First-principles data

the second transition state in the aqueous cleavage of the Si-N bond of Si(NH2)2(OH)-NHSiH3 (a cluster model of silicon nitride) by HF2⁻, 2 further explicit waters, etchant at 1 mol/L, associative path; at this point: Si-F forms / ωB97M-V/SMD//B3LYP-D4 / Wiberg index of the scissile Si–N bond to the leaving group: 0.67 / charge of the central Si in Knizia's intrinsic atomic orbital scheme: 1.79 e / IAO partial charge of the leaving nitrogen atom: -1.20 e / Wiberg index of the developing Si···F bond: 0.18
intermediate in the aqueous cleavage of the Si-N bond of Si(CH3)(NH2)2-NHSiH3 (a cluster model of SiCN) by OH⁻ with N(CH3)4⁺, 3 further explicit waters, etchant at 1 mol/L, its parts already together, associative path; at this point: adduct / ωB97M-V/SMD//B3LYP-D4 / Wiberg index of the scissile Si–N bond to the leaving group: 0.73 / charge of the central Si in Knizia's intrinsic atomic orbital scheme: 1.64 e / IAO partial charge of the leaving nitrogen atom: -1.16 e / bond order (Wiberg) of the new Si–O linkage: 0.45
initial TS of water-driven Si–N bond breaking in Si(NH2)3–NH2 (silicon nitride cluster model) in aqueous solution, 4 further explicit waters, in pure water, associative path; at this point: Si-O forms / ωB97M-V/SMD//B3LYP-D4 / Wiberg index of the scissile Si–N bond to the leaving group: 0.80 / charge of the central Si in Knizia's intrinsic atomic orbital scheme: 1.74 e / IAO partial charge of the leaving nitrogen atom: -1.01 e / Wiberg index of the developing Si···O bond: 0.14
Si(NH2)2(OH)-NHSiH3 cluster model of silicon nitride at the third transition state of Si–N cleavage by OH⁻(aq), 4 further explicit waters, etchant at 1 mol/L, associative path; at this point: H transfer / ωB97M-V/SMD//B3LYP-D4 / Wiberg index of the scissile Si–N bond to the leaving group: 0.48 / charge of the central Si in Knizia's intrinsic atomic orbital scheme: 1.76 e / IAO partial charge of the leaving nitrogen atom: -1.04 e
second transition state in the aqueous cleavage of the Si-N bond of SiCl(OH)2-NHSiH3 (a cluster model of nitride with leftover Cl) by H2PO4⁻, 3 further explicit waters, etchant at 1 mol/L, associative path; at this point: H transfer / ωB97M-V/SMD//B3LYP-D4 / Wiberg index of the scissile Si–N bond to the leaving group: 0.62 / charge of the central Si in Knizia's intrinsic atomic orbital scheme: 1.75 e / IAO partial charge of the leaving nitrogen atom: -1.08 e
first TS of aqueous acid hydrolysis involving H3O⁺ that cleaves the Si-N bond of the silicon nitride model cluster Si(NH2)3-NH2, no further explicit waters, etchant at 1 mol/L, associative path; at this point: Si-O forms and H transfer / ωB97M-V/SMD//B3LYP-D4 / Wiberg index of the scissile Si–N bond to the leaving group: 0.59 / charge of the central Si in Knizia's intrinsic atomic orbital scheme: 1.75 e / IAO partial charge of the leaving nitrogen atom: -0.95 e / Wiberg index of the developing Si···O bond: 0.38
first transition state in the aqueous cleavage of the Si-N bond of Si(OH)2F-NHSiH3 (a cluster model of silicon nitride) by OH⁻ with N(CH3)4⁺, 3 further explicit waters, etchant at 1 mol/L, its parts already together, associative path; at this point: Si-O forms and 2 H transfers / ωB97M-V/SMD//B3LYP-D4 / Wiberg index of the scissile Si–N bond to the leaving group: 0.76 / charge of the central Si in Knizia's intrinsic atomic orbital scheme: 1.88 e / IAO partial charge of the leaving nitrogen atom: -1.20 e / Wiberg index of the developing Si···O bond: 0.23
first activated complex formed when an aqueous HF2⁻ ion breaks the silicon–nitrogen bond of the SiCN model compound SiF3-N(CH3)2, 3 further explicit waters, etchant at 1 mol/L, associative path; at this point: Si-F forms and H transfer / ωB97M-V/SMD//B3LYP-D4 / Wiberg index of the scissile Si–N bond to the leaving group: 0.83 / charge of the central Si in Knizia's intrinsic atomic orbital scheme: 2.01 e / IAO partial charge of the leaving nitrogen atom: -0.72 e / Wiberg index of the developing Si···F bond: 0.17
the third intermediate in the aqueous cleavage of the Si-N bond of Si(NH2)2F-N(SiH3)2 (a cluster model of silicon nitride) by HO2⁻ (keeping its O-O bond), 3 further explicit waters, etchant at 1 mol/L, associative path; at this point: adduct / ωB97M-V/SMD//B3LYP-D4 / Wiberg index of the scissile Si–N bond to the leaving group: 0.58 / charge of the central Si in Knizia's intrinsic atomic orbital scheme: 1.78 e / IAO partial charge of the leaving nitrogen atom: -1.32 e
third intermediate in the aqueous cleavage of the Si-N bond of Si(NHSiH3)2(NH2)-NHSiH3 (a cluster model of silicon nitride) by HF2⁻ with NH4⁺, 3 further explicit waters, etchant at 1 mol/L, its parts already together, associative path; at this point: adduct / ωB97M-V/SMD//B3LYP-D4 / Wiberg index of the scissile Si–N bond to the leaving group: 0.42 / charge of the central Si in Knizia's intrinsic atomic orbital scheme: 1.74 e / IAO partial charge of the leaving nitrogen atom: -0.95 e / bond order (Wiberg) of the new Si–F linkage: 0.45